Calculated properties

VRu3 [C2/m] was studied in r2SCAN, where its formation energy with respect to competing phases equals 149 meV per atom and its Fermi-level density of states equals 1.06 per eV per atom.
Within r2SCAN, Ti9Ta3Pd16 [P4/mmm] is found to have a formation energy with respect to competing phases of 24 meV per atom and a Fermi-level density of states of 0.72 per eV per atom.